Computed values

| crystal | space group | functional | lowest optical phonon frequency at Γ (imaginary shown as negative) [cm^-1] |
|---|---|---|---|
| CoAg3 | #221 | PET-OMat-S (machine-learned potential) | 100.3 |
| Co4IrRhSi2 | #115 | PET-OMat-S (machine-learned potential) | -69.82 |